rev-vdW-DF2 predicts that an ordered monolayer of the phosphonic acid C18H39O3P (R-PO(OH)2 → RPO3H* + ½ H2, R = octadecyl) on bare Cu(111) (3.64 molecules per nm², 1 per cell) (remark: not checked against measurements) has a ΔE_rxn per molecule (vs uncoated surface + gas, negative if favourable) of -2.74 eV, a monolayer formation energy per unit area from the uncoated surface and the gas (negative if favourable) of -10.0 eV/nm² and a φ (uncoated substrate) of 5.07 eV.